P-site Se (SeP) in ordered TaAs₀.₅P₀.₅ (Imm2) (20% Se) was studied in revTPSS (remark: doubtful: the average over energy may be far from the value at the Fermi level itself, and can even change the other way), where its electronic DOS in a window of about ±0.4 eV centered on the Fermi energy equals 0.240 states/eV per atom.

Within SevenNet-0 (machine-learned potential), Sc₂TiSiO₇ (Cm) is found to have a polycrystalline shear modulus in the Voigt-Reuss-Hill approximation of 53.79 GPa, an isotropic Young's modulus in the Voigt–Reuss–Hill (VRH) scheme of 142.3 GPa, a Hill-averaged Poisson ratio of 0.323, an isotropic aggregate V_P of 7.866 km/s, an aggregate shear-wave velocity V_S of 4.021 km/s and a Θ_D (elastic) of 576.2 K.